Task: estimate the SG4 result for Au6Cu5 [Immm].
Answer: density of states within about 0.4 eV of the Fermi level 0.296 states/eV per atom

Q: What does v2-sregTM give for MgPd$_{4}$O$_{8}$ [R$\bar{3}$m]?
A: The density of states within about 0.4 eV of the Fermi level is 0.614 states/eV per atom.

Task: estimate the LDA result for PbHgTe$_{2}$ [C2/m].
Answer: density of states within about 0.4 eV of the Fermi level 0.323 states/eV per atom

Q: What does PBEsol give for Hf$_{3}$Ta$_{2}$WN$_{6}$ [P3m1] (uniaxial strain ε = -3% along [11$\bar{2}$0])?
A: The density of states within about 0.4 eV of the Fermi level is 0.298 states/eV per atom, the energy relative to the unstrained cell is 15.12 meV/atom and the uniaxial stress, positive in tension is -15.42 GPa.

Task: estimate the r2SCAN result for MnFe$_{2}$Al$_{4}$ [R$\bar{3}$m].
Answer: density of states within about 0.4 eV of the Fermi level 0.521 states/eV per atom and largest spin moment on one atom 3.501 μB

Task: estimate the HISS result for LiGa$_{3}$ [Pm$\bar{3}$m].
Answer: density of states within about 0.4 eV of the Fermi level 0.223 states/eV per atom

Q: What does r2SCAN+rVV10 give for Ti2ZrMoS8 [P2/m]?
A: The density of states within about 0.4 eV of the Fermi level is 0.255 states/eV per atom, the spin polarisation near the Fermi level is 56.65 % and the largest spin moment on one atom is 1.425 μB.

Task: estimate the r2SCAN result for Hf$_{3}$Sn$_{5}$C$_{4}$S$_{2}$O$_{2}$ [Pm].
Answer: density of states within about 0.4 eV of the Fermi level 0.163 states/eV per atom

Task: estimate the LDA result for Mg7CuO8 [P4/mmm].
Answer: density of states within about 0.4 eV of the Fermi level 0.089 states/eV per atom, spin polarisation near the Fermi level -50.61 % and largest spin moment on one atom 0.476 μB

Task: estimate the r2SCAN result for TiFeCoSi [P4$_{2}$/mmc].
Answer: density of states within about 0.4 eV of the Fermi level 0.672 states/eV per atom

Task: estimate the optB88-vdW result for PdMoO$_{4}$ [P2/c].
Answer: density of states within about 0.4 eV of the Fermi level 0.463 states/eV per atom

Task: estimate the LAK result for SnSi2 [Pmna] (+3% uniaxial strain along [010]).
Answer: density of states within about 0.4 eV of the Fermi level 0.115 states/eV per atom